First-principles data

BaSrLa2Se6 in Cm | PBEsol (remark: doubtful) | average electron effective mass: 0.83 m0
δ′-NbN in P63/mmc, hexagonal, -0.8% uniaxial strain along [0001] | r2SCAN+rVV10 | calculated band gap: 0.00 eV [experiment: unstrained NbN (δ, cubic, Fm-3m): band gap = 0 eV (a metal, no gap)]